Simulation summary

Pb₃TiO₅ (P1, triclinic) was studied in DD-r2SCANH with spin-orbit coupling, where its theoretical VBM–CBM gap equals 3.98 eV.
Within r2SCAN+rVV10, ordered RhI₂.₅Cl₀.₅ (Cc, monoclinic) is found to have a net magnetization of 0.00 μB per atom.
La2O2Se (P-3m1) was studied in PBE0, where its Eg^PBE0 equals 4.09 eV.
Within an optimally tuned hybrid, KSi₂N₃ (C2/c, monoclinic) is found to have a theoretical VBM–CBM gap of 6.10 eV.
iron trichloride (Imm2, orthorhombic) was studied in HSE06+D3, where its largest site-resolved magnetic moment equals 3.84 μB, its Js equals 0.00 T and its magnetic energy difference ΔE = E_other − EFM (lowest-energy other order) equals -46 meV per magnetic atom. Measurements on FeCl3 (rhombohedral) find an ordered moment of 4.3 μB (for Fe, neutron diffraction).
Within a fit to the RPA's screening (on r2SCAN's bands), Rb₂NaInBr₆ (Fm3̄m, cubic) is found to have a range-separation parameter of 1.18 Å⁻¹.
MnCrO(PO₄) (C2/c, monoclinic) was studied in r2SCAN+U, where its mass density equals 4.04 g/cc.
ScUF₈ (P4̄, tetragonal) was studied in r2SCAN+U (remark: the magnetic order is undecided), where its net magnetization equals 0.10 μB per atom.
Cs₂AgSr₂I₅ (P4/mmm, tetragonal) was studied in rev-vdW-DF2, where its mass density equals 4.25 g/cc and its decomposition energy ΔEd (compound minus competing phases) equals 182 meV per atom.
MnThI₆ (R3̄, rhombohedral) was studied in r2SCAN+U, where its E_f equals -1.16 eV atom⁻¹.
RbMnFeS3 (Pnna) was studied in r²SCAN, where its E_f equals -1.05 eV atom⁻¹.
Within GW (G0W0@r2SCAN), ThTaN₃ (Pm3̄m, cubic) (start: r²SCAN) is found to have a theoretical VBM–CBM gap of 0.66 eV.
Within HSE06, Rb₂As₃ (Fmmm, orthorhombic) is found to have a theoretical VBM–CBM gap of 0.94 eV.
BaCu2GeP3 (P42/mmc) was studied in r²SCAN, where its E_f equals -0.47 eV atom⁻¹.
Sr₂Re₆S₁₁ (R3̄c, rhombohedral) was studied in r²SCAN, where its net magnetization equals 0.00 μB per atom.
Sr₂(HF₂)F₅ (P3̄m1, trigonal) was studied in r²SCAN, where its cell volume per atom equals 16.4 Å³/atom.
Within r²SCAN, CuNi(OH)2F2 (Fdd2) is found to have a largest site-resolved magnetic moment of 1.64 μB, a Js of 0.00 T and a magnetic energy difference ΔE = E_other − EFM (lowest-energy other order) of -27 meV per magnetic atom.
Within r2SCAN+rVV10, Ca₂Ni₅Ga (P3̄m1, trigonal) is found to have a mass density of 5.44 g/cc, a decomposition energy ΔEd (compound minus competing phases) of 61 meV per atom, a cohesive energy of the solid of 4.18 eV atom⁻¹ and a D(EF) of 0.69 per eV per atom.
Within r²SCAN, Ca₂Pt₂Cd (Immm, orthorhombic) is found to have a compression modulus of 81 GPa.
EuCO3 (P21/m) was studied in r2SCAN+U, with Eu²⁺ and U = 5 eV, where its position of the lowest unoccupied 4f level (r2SCAN+U) equals 12.8 eV and its energy position of the topmost occupied 4f state from r²SCAN+U equals 2.1 eV.
Within r²SCAN, EuPdBi (Pnma, orthorhombic) is found to have a net magnetization of 0.00 μB per atom.
LaMnAl₃ (I4̄m2, tetragonal) was studied in r²SCAN, where its net magnetization equals 0.78 μB per atom.
Within r²SCAN, Co₂NiAl₂ (I4/mmm, tetragonal) is found to have a theoretical VBM–CBM gap of 0.00 eV.
Within r²SCAN, NaIn (Fd3̄m, cubic) is found to have a modulus of elasticity in shear of 17 GPa and an elastic modulus (E) of 43 GPa.
LiLuO2 (P3m1) was studied in HSE06, where its E_f equals -2.97 eV atom⁻¹.
NaMnZnSb₂ (P3m1, trigonal) was studied in r²SCAN, where its net magnetization equals 0.81 μB per atom.
Within r2SCAN+rVV10, anti-Ruddlesden-Popper Na₄OI₂ is found to have a compression modulus of 26 GPa. As measured, Na4OI2 (I4/mmm) has a bulk modulus of 52 GPa (tetragonal).
Within r2SCAN+U, LiFeF₄ (P2₁/c, monoclinic) is found to have a largest site-resolved magnetic moment of 4.03 μB, a Js of 0.00 T and a magnetic energy difference ΔE = E_other − EFM (lowest-energy other order) of -57 meV per magnetic atom.
Within r2SCAN+rVV10, CsRb₂Au₂Br (Cmcm, orthorhombic) is found to have a cell volume per atom of 37.6 Å³/atom.
Within r2SCAN+U, Ac₂MnFeO₆ (I4/m, tetragonal) is found to have a largest site-resolved magnetic moment of 3.91 μB, a Js of 0.00 T and a magnetic energy difference ΔE = E_other − EFM (lowest-energy other order) of -105 meV per magnetic atom.
ZrTaN₂ (P6₃/mmc, hexagonal) was studied in r²SCAN, where its mass density equals 11.09 g/cc, its decomposition energy ΔEd (compound minus competing phases) equals 137 meV per atom, its cohesive energy of the solid equals 7.32 eV atom⁻¹ and its D(EF) equals 0.44 per eV per atom.
Within r²SCAN, VNi5Be2 (P4/mmm) is found to have an E_f of -0.31 eV atom⁻¹.